{"compound": "Ca3Cu6(PO4)8", "space_group": "P1", "method": "r²SCAN", "net magnetic moment μ [μB/atom]": 0.03}